Simulation summary

stannite Cu2CdSnS4 [I-42m], -1% uniaxial strain along [110] | SOGGA | cell volume per atom: 20 Å3/atom